{"formula": "Sr2NiF7", "sg": "P21/c", "xc": "r2SCAN+U shifted to the HSE06 gap", "E_onset (direct absorption, α = 1/μm) [eV]": 3.34, "computed excess of the optical onset over the energy gap [eV]": 0.04, "E_onset (direct absorption, α = 10/μm) [eV]": 4.95, "direct optical absorption coefficient α at λ = 589 nm [per μm]": 0.00, "η_max of an ideal 0.5 μm thick solar cell (direct transitions only) [%]": 1.4}
{"formula": "KInGeO4", "sg": "P21/m", "xc": "r2SCAN shifted to the HSE06 gap", "E_onset (direct absorption, α = 1/μm) [eV]": 3.76, "computed excess of the optical onset over the energy gap [eV]": 0.06, "E_onset (direct absorption, α = 10/μm) [eV]": 5.08, "direct optical absorption coefficient α at λ = 589 nm [per μm]": 0.00, "η_max of an ideal 0.5 μm thick solar cell (direct transitions only) [%]": 0.4}
{"formula": "C10H13N5OS", "sg": "C2", "xc": "r2SCAN+rVV10 shifted to the HSE06 gap", "E_onset (direct absorption, α = 1/μm) [eV]": 4.07, "computed excess of the optical onset over the energy gap [eV]": 0.07, "E_onset (direct absorption, α = 10/μm) [eV]": 4.09, "direct optical absorption coefficient α at λ = 589 nm [per μm]": 0.00, "η_max of an ideal 0.5 μm thick solar cell (direct transitions only) [%]": 0.0}
{"formula": "SrAtF", "sg": "P4/nmm", "xc": "r2SCAN shifted to the HSE06 gap + SOC", "E_onset (direct absorption, α = 1/μm) [eV]": 3.45, "computed excess of the optical onset over the energy gap [eV]": 0.10, "E_onset (direct absorption, α = 10/μm) [eV]": 4.30, "direct optical absorption coefficient α at λ = 589 nm [per μm]": 0.00, "η_max of an ideal 0.5 μm thick solar cell (direct transitions only) [%]": 1.5}
{"formula": "DyScO2Se", "sg": "P21/m", "xc": "r2SCAN shifted to the HSE06 gap", "remark": "4f levels left out", "E_onset (direct absorption, α = 1/μm) [eV]": 3.81, "computed excess of the optical onset over the energy gap [eV]": 0.57, "E_onset (direct absorption, α = 10/μm) [eV]": 4.33, "direct optical absorption coefficient α at λ = 589 nm [per μm]": 0.00, "η_max of an ideal 0.5 μm thick solar cell (direct transitions only) [%]": 0.2}
{"formula": "Na2HfSi4O11", "sg": "C2/c", "xc": "r2SCAN shifted to the HSE06 gap", "E_onset (direct absorption, α = 1/μm) [eV]": 7.46, "computed excess of the optical onset over the energy gap [eV]": 1.01, "E_onset (direct absorption, α = 10/μm) [eV]": 7.84, "direct optical absorption coefficient α at λ = 589 nm [per μm]": 0.00, "η_max of an ideal 0.5 μm thick solar cell (direct transitions only) [%]": 0.0}
{"formula": "yttrium oxide nitrate hydroxide (Y4O(NO3)(OH)9)", "sg": "P21", "xc": "r2SCAN shifted to the HSE06 gap", "E_onset (direct absorption, α = 1/μm) [eV]": 5.40, "computed excess of the optical onset over the energy gap [eV]": 0.12, "E_onset (direct absorption, α = 10/μm) [eV]": 6.68, "direct optical absorption coefficient α at λ = 589 nm [per μm]": 0.00, "η_max of an ideal 0.5 μm thick solar cell (direct transitions only) [%]": 0.0}
{"formula": "TlH2F3", "sg": "C2/c", "xc": "r2SCAN shifted to the HSE06 gap", "E_onset (direct absorption, α = 1/μm) [eV]": 5.93, "computed excess of the optical onset over the energy gap [eV]": 0.08, "E_onset (direct absorption, α = 10/μm) [eV]": 6.20, "direct optical absorption coefficient α at λ = 589 nm [per μm]": 0.00, "η_max of an ideal 0.5 μm thick solar cell (direct transitions only) [%]": 0.0}
{"formula": "Cs3TlMo2O8", "sg": "P-3m1", "xc": "r2SCAN shifted to the HSE06 gap", "E_onset (direct absorption, α = 1/μm) [eV]": 5.14, "computed excess of the optical onset over the energy gap [eV]": 0.06, "E_onset (direct absorption, α = 10/μm) [eV]": 5.14, "direct optical absorption coefficient α at λ = 589 nm [per μm]": 0.00, "η_max of an ideal 0.5 μm thick solar cell (direct transitions only) [%]": 0.0}
{"formula": "Mg(XeF2)2(AsF6)2", "sg": "Pbam", "xc": "r2SCAN+rVV10 shifted to the HSE06 gap", "E_onset (direct absorption, α = 1/μm) [eV]": 5.21, "computed excess of the optical onset over the energy gap [eV]": 0.05, "E_onset (direct absorption, α = 10/μm) [eV]": 6.96, "direct optical absorption coefficient α at λ = 589 nm [per μm]": 0.00, "η_max of an ideal 0.5 μm thick solar cell (direct transitions only) [%]": 0.0}
{"formula": "AgNiRhF6", "sg": "P42nm", "xc": "r2SCAN+U shifted to the HSE06 gap", "E_onset (direct absorption, α = 1/μm) [eV]": 2.94, "computed excess of the optical onset over the energy gap [eV]": 0.02, "E_onset (direct absorption, α = 10/μm) [eV]": 2.98, "direct optical absorption coefficient α at λ = 589 nm [per μm]": 0.00, "η_max of an ideal 0.5 μm thick solar cell (direct transitions only) [%]": 5.3}
{"formula": "rhombohedral LZP", "xc": "r2SCAN shifted to the HSE06 gap", "E_onset (direct absorption, α = 1/μm) [eV]": 6.53, "computed excess of the optical onset over the energy gap [eV]": 0.39, "E_onset (direct absorption, α = 10/μm) [eV]": 6.67, "direct optical absorption coefficient α at λ = 589 nm [per μm]": 0.00, "η_max of an ideal 0.5 μm thick solar cell (direct transitions only) [%]": 0.0}